[r2SCAN] low-density amorphous InGaZnO4 (5.53 g/cm³), O atom (bonded to 2 Ga and 1 Zn; to 1 In and 2 Ga without the defect; 3.92 Å from the defect) at interstitial H (charge -1; as a hydroxyl; nearest metals In at 2.6 Å, Ga at 2.6 Å, Ga at 3.1 Å, In at 3.3 Å and Ga at 3.4 Å) (remark: not checked against measurements; a learned potential made the glass; metals trap two of the electrons, and in HSE06 such forms are almost never as stable as charge +1; without the cell's charged background, about 0.2 eV higher per unit of positive charge; with the core hole its sign may differ): initial-state O 1s binding-energy shift (relative to its element's mean in the defect-free film) = 0.05 eV, initial-state O 1s binding-energy shift (relative to the same atom without the defect) = -0.80 eV
[LAK on r2SCAN geometries] amorphous indium gallium zinc oxide with an atomic ratio of In:Ga:Zn = 4:2:3, In atom (neighbours O at 2.14, 2.15, 2.16, 2.17, 2.21 and 2.27 Å; nearest metal Zn at 3.20 Å; 4.55 Å from the defect) at an O vacancy (charge +1; the missing O was bonded to 2 In and 2 Zn; nearest metals In at 1.9 Å, Zn at 2.2 Å, In at 2.3 Å, Zn at 2.6 Å and In at 3.4 Å) (remark: a learned potential made the glass; this form is never the stable one in HSE06): net s spin on the atom (in its PAW sphere) = 0.001 electrons, net p spin on the atom (in its PAW sphere) = 0.001 electrons, net d spin on the atom (in its PAW sphere) = 0.001 electrons